DFT results

Task: estimate the r2SCAN+U result for K2TlFeF6 [P21/c].
Answer: formation enthalpy -2.70 eV atom⁻¹

Task: estimate the DFT (r2SCAN) result for AcBeNpN3 [P21/m].
Answer: formation enthalpy -1.37 eV atom⁻¹

Task: estimate the DFT (r2SCAN) result for CoAl12 [Im-3].
Answer: formation enthalpy -0.05 eV atom⁻¹

Task: estimate the DFT (r2SCAN) result for Sr2CaRuO6 [I4/m].
Answer: formation enthalpy -2.40 eV atom⁻¹

Task: estimate the DFT (r2SCAN) result for CaCoCH [P4/nmm].
Answer: formation enthalpy -0.25 eV atom⁻¹

Q: What does DFT (r2SCAN) give for Ca4Pt3Au [P4/mmm]?
A: The formation enthalpy is -0.92 eV atom⁻¹.

Q: What does DFT (r2SCAN) give for Ca3La2Si4 [Pnma]?
A: The formation enthalpy is -0.73 eV atom⁻¹.

Q: What does r2SCAN+U+rVV10 give for Na2Mn2Br7 [C2/m]?
A: The formation enthalpy is -1.23 eV atom⁻¹.